Computed values

DD-r²SCAN run on InP, Ga(P), total magnetic moment 1 μB for q = -1 and 0 μB for q = -2 (remark: such values missed their lab check) finished: full width at half maximum of the emission band at 0 K for hole capture at charge -2 = 0.13 eV
DFT-LDA run on polar Pca2₁ phase of HfO2 with 6.25 cat.% Ti, (001) film under -1% biaxial strain, one quasirandom Hf30Ti2O64 supercell, lowest of the unconstrained polarization-reversal paths found, 32 f.u. reversed (remark: not checked against measurements) finished: polarization reversal barrier = 32.9 meV per formula unit
ωB97M-V//ωB97X-D3(BJ) run on gas-phase EI fragmentation pathway MoCl(OH) + e⁻ → Mo(OH) + Cl⁺ + 2e⁻ (remark: not checked against measurements) finished: minimum energy thermochemically required for the reaction at 0 K = 17.25 eV
r2SCAN meta-GGA run on Zr [P63/mmc], Cr on Zr's site at the I2 stacking fault on (0001) finished: magnetic moment of the chromium atom on the lattice site closest to the fault = 3.67 μB, magnetic moment of Cr far from the fault = 3.66 μB
transition-state theory on rev-vdW-DF2//r²SCAN+rVV10 run on TiN(100) (clean surface), reaction [C2H3O2]* + Zr(NMe2)4 → NMe2* + [C2H3O2]Zr(NMe2)3* (Zr(NMe2)4 = tetrakis(dimethylamido)zirconium) at a full inhibitor layer of acetic acid (bound by AcOH → C2H3O2* + ½ H2; 5.6 per nm²), in-plane cell area 1.78 nm², pressure of the gas 10 Pa (remark: not checked against measurements; a higher saddle may lie on the way; an unconfirmed saddle; its electronic state is in doubt; with estimated vibrations) finished: E_a(from adsorbed state, 250 °C) in the Arrhenius rate law = 2.17 eV, log10 k_fwd (k_fwd in s⁻¹, adsorbed reactant) at 250 °C = -13.4, log10 of the site-normalised forward rate (s⁻¹) at 250 °C, reverse step neglected = -26.3
r2SCAN meta-GGA run on Cu substituting for Si at the Σ7 (321)[-111] symmetric tilt grain boundary in diamond-cubic Si, substituting for Si 0.9 Å from the boundary plane, charge 0, one solute atom per 1.66 nm² (remark: not checked against measurements) finished: E_seg vs. substitutional solute in bulk Si (E_seg < 0: segregation favored) = -1.02 eV
DFT (PBEsol) run on Ni2Al3 [P-3m1], Ni-Al divacancy (remark: not checked against measurements) finished: binding energy (Al vacancy and Ni vacancy, > 0 is attractive) = 0.60 eV
ωB97M-V/SMD//B3LYP-D4 run on second transition state in the aqueous cleavage of the Si-Si bond of SiH2(OH)-Si(SiH3)2GeH3 (a cluster model of SiGe) by HF, 3 further explicit waters, etchant at 1 mol/L, associative path; at this point: Si-Si breaks finished: Si–Si(leaving group) Wiberg bond index = 0.11, IAO atomic charge at the Si centre = 1.41 e, IAO atomic charge on the departing Si atom = -0.49 e